- gaseous tin tetrafluoride (SnF4), Sn atom (bonded to 4 F), isolated molecule: all-electron r²SCAN ΔSCF on r²SCAN+rVV10 geometries core-level Sn 3d5/2 binding-energy shift (relative to Sn bonded to 4 C in gaseous SnMe4) 4.81 eV
- HfO2(-111) (monoclinic, hydroxylated, 2.3 terminal OH nm⁻² + 2.3 bridging OH nm⁻²), Sn atom (bonded to 4 N, and to O of the surface) of intact adsorbed Sn(NMe2)4, coverage 0.76 per nm²: PBEsol ΔSCF on r²SCAN+rVV10 geometries (remark: not checked against measurements; at best metastable, as a reacted form is lower) chemical shift of the Sn 3d5/2 binding energy relative to Sn bonded to 4 N in gaseous Sn(NMe2)4 -0.33 eV